compound  space group  case  method  remark  result
amorphous oxide of Ga and Zn in the atomic ratio 2:1  -  Ga atom (bonded to 4 O; 3.49 Å from the defect) at interstitial H (charge -1; as H on metal; nearest metals Ga at 1.6 Å, Ga at 2.0 Å, Ga at 2.5 Å, Ga at 3.1 Å and Zn at 3.4 Å)  HSE06 on r2SCAN geometries  such values missed their lab check; a learned potential made the glass; usually not the lowest form at this charge; the sign means little, as η is near 1  C_Q (e²qQ/h) of ⁷¹Ga 16.4 MHz
monoclinic zirconia  P2_1/c, no. 14  Ni interstitial (Ni_i), defect charge +2, conc. 1E20 cm-3, w/o free-carrier scattering, directional avg.  PBEsol (partly with r2SCAN force constants) + T-matrix and Boltzmann transport  the same calculation in r2SCAN missed its lab check on dopants that give free carriers; the defect's scattering is probably a little low; the host's anharmonic force constants fit less well than usual  decrease in the lattice contribution to the thermal conductivity at 300 K 12 %; defect contribution to the thermal resistivity at 300 K 13 m K/kW
hydroxylated α-Al2O3(0001) slab carrying 15.3 bridging OH groups per square nanometer of surface  -  C atom (in C12H29N3Ta; bonded to 2 H, N and C; one of 4 alike) of the adsorbed product of the step O-H* + Ta(NtBu)(NEt2)3 → O-Ta(NtBu)(NEt2)2* + HNEt2, surface concentration Γ = 0.73 nm⁻²  HSE06 ΔSCF on r2SCAN+rVV10 geometries  its lab check passed, but had no case like this; the product may have lower forms  EB(C 1s) (adsorbate-free surface E_vac = 0, calibrated to one experimental line) 289.27 eV
ZrO2 with the monoclinic P21/c structure, Tb acceptors on 12.5% of the cation sublattice, O-site vacancies (3.12%) providing charge compensation  -  fully relaxed, single Zr28Tb4O62 SQS  r²SCAN  not checked against measurements  average high-frequency dielectric constant ε∞ 4.71
a-CaMgSi2O6  -  reaction Mg-O + HF → Mg-F + H-O of one molecule with one Mg-O bond, at one 1.92 Å bond picked as typical, with the attacked Mg bonded to 4 O, and the leaving O to 1 Si, 1 Mg and 1 Ca at angles of 128° and 133° to the bond, before the molecule comes  r2SCAN+rVV10  a learned potential made the glass  net Bader charge of the magnesium atom under attack 1.68 e; QTAIM charge of the leaving O atom -1.62 e
P42/nmc tetragonal Hf0.75Zr0.25O2, Ba on 6.25% of cation sites, compensating O vacancies on 3.12% of O sites  -  fully relaxed, single Hf23Zr7Ba2O62 SQS  r2SCAN+rVV10  the tetragonal cell is distorted, and is tetragonal only on average  Z*(Ba), mean 2.83 e; Z*(Hf), mean 5.22 e; Z*(Zr), mean 5.25 e; Z*(O), mean -2.62 e
Ru2Al3  I4/mmm, no. 139  interstitial Br (Br_i) diffusion, rate-limiting saddle for diffusion confined to the (001) plane, Br bonded to 5 Al and 1 Ru, with host Ru atoms pushed off their ideal sites  r²SCAN  -  Br Bader charge -1.24 e; Bader atomic volume of bromine 18.8 Å^3
otherwise clean Si0.5Ge0.5(001)-(2×1) strained to the Si lattice constant (−2.0%)  -  reaction Al(CH3)2* → AlCH3* + CH3* (decomposition of an adsorbed fragment; the group's CH3 moves to a surface Si atom that is three or more bonds from its site, and its Al atom bonds to a surface Si atom that is two bonds from its site) at the two atoms of one dimer (Si-Al(CH3)2 and Si-CH3), 2.36 nm² surface cell  rev-vdW-DF2//r2SCAN+rVV10  r2SCAN+rVV10 missed its lab check on barriers; a state with two lone dangling bonds may have a lower, spin-polarized form; one random arrangement of the alloy; the surface rearranged as it relaxed  E_act, measured from the start of the reaction coordinate 0.47 eV; reverse barrier 0.95 eV
boron nitride (BN)  F-43m, no. 216  N-site vacancy paired with a C substitutional on B (V_N–C_B), charge +1, spin 1/2, about C3v symmetry, nucleus: B with 4 N at 1.55 to 1.58 Å, 2.46 Å from the atom with the most spin, mean of 3 alike  HSE06  in a test radical the isotropic part was over 25% off the all-electron value  boron-11 hyperfine tensor eigenvalue closest to zero 14.5 MHz; ¹¹B principal hyperfine component A2 (intermediate in magnitude) 15.2 MHz; ¹¹B hyperfine tensor eigenvalue of largest magnitude 21.8 MHz; part of the ¹¹B hyperfine constant a_iso due to core-electron spin polarization -1.86 MHz
vapor-phase ligand metathesis of NbH3Cl2 with SiH4 giving NbH4Cl and SiH3Cl  -  -  ωB97M-V//ωB97X-D3(BJ)  not checked against measurements  enthalpy change of the reaction at 298 K 120.5 kJ/mol; ΔG_rxn (100 °C, 1 bar) 111.9 kJ/mol; ΔG_rxn (200 °C, 1 bar) 109.3 kJ/mol; ΔG_rxn (300 °C, 1 bar) 106.7 kJ/mol; ΔG_rxn (400 °C, 1 bar) 104.0 kJ/mol
gas-phase EI fragmentation PtBr2(CO)2 + e⁻ → [PtBr(CO)2]⁺ + Br + 2e⁻  -  -  CCSD(T)//ωB97X-D3(BJ)  not checked against measurements  thermodynamic energy threshold E_thr at 0 K 11.16 eV
P6_3mc ZnO with a substitutional I_O concentration of 5.9×10²⁰ cm⁻³ (1.39% of O sites)  -  periodically doped with neutral impurities, r2SCAN cell parameters from before doping, excluding SOC  r²SCAN  not checked against measurements  root-mean-square matrix element for electron scattering by dopants, multiplied by the cell volume, at wavevector transfer 0.40 Å⁻¹ and 0.54 eV from the band edge 75 eV Å³
adsorbate-free Rh(111)  -  O atom (bonded to C and Ti) of intact adsorbed Ti(OMe)4, surface concentration Γ = 1.01 nm⁻²  RPBE ΔSCF on r2SCAN+rVV10 geometries  not checked against measurements  core-level O 1s binding-energy shift (relative to O bonded to C and Ti in gaseous Ti(OMe)4, after adding the adsorbate-free surface's work function) -1.06 eV
(101) surface of α-cristobalite SiO2 with 4.9 NH2 groups per nm²  -  band of the rock of NH2 bonded to Si (mixed with the motion of the slab's own bonds; Si-N stretch of NH2 bonded to Si; 4 modes per cell) at the reacting site after the step N-H* + HfCl4 → N-HfCl3* + HCl, cell area 1.6 nm²  r2SCAN+rVV10  one of several forms of this termination; the product may have lower forms  weight of the assigned motion in the band 61 %
SiC (polytype 3C, space group F-43m, dopant V, C-site dopant occupancy 3.12%, concentration 1.5×10²¹ cm⁻³)  -  regular array of uncharged dopant atoms, r2SCAN-optimized cell of the undoped host, site point group 3m, spin-orbit effects omitted  HSE06 on r2SCAN geometries  not checked against measurements  calculated energy gap of the pure host crystal 2.223 eV; calculated E_LUMO − E_HOMO of the doped cell over the sampled k-points 0.606 eV
CuCl(110)  -  reaction Cu* + Cl* + PEt3(g) → Cu vacancy + CuCl(PEt3)(g) at a top Cu atom (originally bonded to 3 Cl), 1.60 nm² cell  r2SCAN+rVV10  not checked against measurements; the whole slab distorted, so it may not be the real surface  energy of the overall reaction per atom removed 0.27 eV
180° domain wall on (010) in ferroelectric orthorhombic Pca2_1 HfO2 with Al substituted for Hf at the wall  -  tetragonal pattern maintained, polar layers aligned, -2% biaxial strain orthogonal to the polar axis, defect charge q = -1, located at (0, 0, 0) of the non-polar parent cell, one defect per 52 Å² of wall  r2SCAN+rVV10  not checked against measurements; the wall slides freely from some places; the wall is held partway through a step, so it depends on the defects' spacing; uncorrected for its images' field, which can attract the wall  trapping energy of the defect at the domain wall, positive if attractive 0.219 eV
Si(110) surface with all other sites capped by H  -  band of the Ge-Si stretch of SiH2 bonded to Cl and Ge (one mode per cell) at the reacting site after the step SiH2Cl2(g) → SiH2Cl* + Cl* (at two bonded surface atoms (bare Ge and bare Ge)), cell area 1.3 nm²  r2SCAN+rVV10  the product may have lower forms; less sure, as it couples to atoms that were held  band position (harmonic approximation) 338 cm-1; harmonic wavenumber ν̃ of the deuterated analogue (D instead of H) 326 cm-1
single quintuple layer of In2SeTe2 in the α-In2Se3 type with Se-In-Te-In-Te atomic sheets from the bottom  -  polar form with its fourfold metal at the bottom, uniform polarization reversal at fixed lattice, starting from fourfold metal below and sixfold above, s = path length over all atoms  r2SCAN+rVV10  not checked against measurements; rough, as the gap is nearly or fully closed  Δz of the middle anion above the metals' average at s = 5.27 Å -0.44 angstrom
amorphous In-Ga-Zn-O (In:Ga:Zn = 1:4:1)  -  O atom (bonded to 1 In and 2 Ga; 3.31 Å from the defect) at an O vacancy (charge 0; the missing O was bonded to 3 Ga; nearest metals Ga at 1.4 Å, Ga at 1.7 Å, Ga at 2.4 Å, Ga at 3.5 Å and In at 3.6 Å)  LAK on r2SCAN geometries  such values missed their lab check; a learned potential made the glass  NQCC C_Q for ¹⁷O 5.07 MHz
amorphous oxide of In and Zn in the atomic ratio 2:1  -  O atom (bonded to 3 In and 1 Zn; to 3 In without the defect; 2.76 Å from the defect) at interstitial H (charge -1; as a hydroxyl; nearest metals Zn at 2.4 Å, In at 2.5 Å, Zn at 2.8 Å, Zn at 2.8 Å and Zn at 2.9 Å)  LAK on r2SCAN geometries  such values missed their lab check; a learned potential made the glass; it may ionize in a larger cell; metals trap two of the electrons, and in HSE06 such forms are almost never as stable as charge +1; includes a lasting rearrangement of the glass  NQCC C_Q for ¹⁷O 2.67 MHz
adsorbate-free Ta(110)  -  surface Ta atom (bonded to 10 Ta, and to O and C of the adsorbate; 0.1 Å above the adsorbate-free surface's top heavy atom; one of 5 alike) beside reacted W(CO)6 (split into C5O5W (on Ta) and CO (on Ta)), surface concentration Γ = 0.81 nm⁻²  r2SCAN ΔSCF on r2SCAN+rVV10 geometries  its lab check passed, but had no case like this; other products may be lower  Ta 4f7/2 BE (vs. EF, one-point calibration to experiment) 22.31 eV; Ta 4f7/2 binding energy shift relative to the substrate peak 0.74 eV; initial-state Ta 4f7/2 chemical shift referenced to the substrate signal 0.80 eV; Ta 4f7/2 final-state shift vs. the substrate line -0.06 eV
reactant complex of the gas-phase oxidative addition Ru(CH3)Cp(CO) + CH3OH → RuH(CH3O)(CH3)Cp(CO)  -  S = 0  ωB97M-V//ωB97X-D3(BJ)  not checked against measurements  ΔH_298 with respect to the isolated reactants -77.4 kJ/mol
oxygen vacancy near the a-HfO2/a-SiO2 interface (model 2)  -  5.3 Å into the amorphous SiO2 from interface 1, total charge 0, reaction: Si-Si + H2O → Si-OH + H-Si  HSE06 + transition-state theory with a kT/h prefactor  one path at one site in one model; not checked against measurements  log₁₀ of the forward reaction rate (s⁻¹) including zero-point energy at 125 °C 1.8; log₁₀ of the forward reaction rate (s⁻¹) including zero-point energy at 400 °C 6.5; log10(k_rev/s⁻¹) with zero-point energy correction at 125 °C -20.7; log10(k_rev/s⁻¹) with zero-point energy correction at 400 °C -6.7
Ir(CO)3 + SiH3Cl abstraction channel of the gas-phase IrCl(CO)3 + SiH3 reaction  -  -  ωB97M-V//ωB97X-D3(BJ)  -  Eckart tunneling correction factor for the highest transition state at 100 °C 1; Eckart tunneling correction factor for the highest transition state at 200 °C 1; Eckart tunneling correction factor for the highest transition state at 300 °C 1; Eckart tunneling correction factor for the highest transition state at 400 °C 1
amorphous In-Zn oxide (In:Zn = 5:1)  -  O atom (bonded to 3 In; 2.57 Å from the defect) at an O vacancy holding one H (charge -1; as H on metal; the missing O was bonded to 3 In; nearest metals In at 1.7 Å, In at 2.0 Å, In at 2.3 Å, In at 2.9 Å and Zn at 3.4 Å)  r²SCAN  not checked against measurements; a learned potential made the glass; the structure isn't a minimum in HSE06; it may ionize in a larger cell; metals trap two of the electrons, and in HSE06 such forms are almost never as stable as charge +1; without the cell's charged background, about 0.2 eV higher per unit of positive charge; with the core hole its sign may differ  O 1s binding energy shift without final-state effects, relative to the O average in the defect-free film -0.45 eV; O 1s binding energy shift in the initial-state approximation, relative to the same atom without the defect -0.02 eV
SiH2(OH)-SiH3 + H2O2 + F⁻ in water, oxidation at the Si-Si bond (cluster model of silicon)  -  +3 explicit H2O, [preassociated etchant] = 1 M, stepwise oxidation  r2SCAN-D4/SMD//B3LYP-D4  this method missed its lab check; the vibrations don't confirm a saddle  Gibbs free energy of the first transition state (Si-O bond formation and H transfer) relative to the separated reactants at 25 °C 51.6 kJ/mol
amorphous In-Ga-Zn-O (In:Ga:Zn = 4:1:1)  -  O atom (bonded to 4 In; 2.79 Å from the defect) at an O vacancy (charge +2; the missing O was bonded to 2 In and 1 Ga; nearest metals In at 2.5 Å, Ga at 2.6 Å, In at 2.6 Å, In at 3.2 Å and In at 3.5 Å)  r²SCAN  such values missed their lab check; a learned potential made the glass  NQCC C_Q for ¹⁷O -2.37 MHz; asymmetry ηQ of the quadrupole coupling tensor 0.81
niobium disilicide (NbSi2)  P6_222, no. 180  Fe diffusing by the vacancy mechanism, substitutional on the Nb site, paired with V_Nb  PBEsol on r2SCAN geometries  -  μ(Fe) at the transition state 0 Bohr magnetons
a free-standing (101) film of 6 cation layers cut from polar orthorhombic (Pmn21) HfO2  -  indexed on a 3.4 × 5.1 × 3.8 Å cell, with 2 H2O taken up on each face per 26 Å² cell, faces named by its polarization as cut  one-shot HSE06 on r2SCAN+rVV10 orbitals and geometries  not checked against measurements  E_rel of the parent crystal (reference: bulk monoclinic P21/c) 136.2 meV per cation
diffusion of the interstitial N along the Σ7 (321)[-111] symmetric tilt grain boundary in CsCl-type NiAl  -  -  RPBE  not checked against measurements  point-defect segregation energy from bulk NiAl (negative if exothermic) -1.02 eV
bare WC(0001), ending in W  -  ordered monolayer of the thiol C12H26S (R-SH → RS* + ½ H2, R = dodecyl), 5.47 molecules per square nanometre, with 2 in the computational cell  rev-vdW-DF2  this kind of calculation missed its lab check; such changes were mostly too negative  work function shift ΔΦ on coating -2.47 eV